{"compound": "AlCu", "space_group": "P21/m", "system": "(010) surface, 6.0 Å film", "method": "PET-OMAD-S (machine-learned potential)", "remark": "doubtful", "surface energy [J/m²]": 1.40}
{"compound": "ZrGe2O6", "space_group": "P-31m", "system": "(10-11) surface plane, 12.4 Å film", "method": "r2SCAN+rVV10", "surface energy [J/m²]": 1.48}